formula; symmetry; theory; result
Ba4SbSn(112) surface; I4_1/amd; r2SCAN; surface formation energy 0.35 J m-2
ordered ZnSn0.5Ge0.5N2; Pmn2_1; r2SCAN; bulk modulus B0 169 GPa
Pd2Ti; I4/mmm; Meep, on r2SCAN; "WGP extinction ratio at 365 nm 41.8 dB; pass-axis transmittance of the wire grid at 365 nm 65 %"
Mo2O8Si(012) surface; P2/c; r2SCAN; surface formation energy 0.22 J m-2
ordered Mg0.25Hg0.5Zn0.25Te; I-4; r2SCAN+rVV10; bulk modulus B0 44 GPa
Ag2Bi2Sr(111) surface; P4/nmm; PBEsol; surface formation energy 0.55 J m-2
Heusler MgYZn2(111) surface; -; r2SCAN; surface formation energy 1.31 J m-2
YHf3N4; P63/mmc; r2SCAN; bulk modulus B0 243 GPa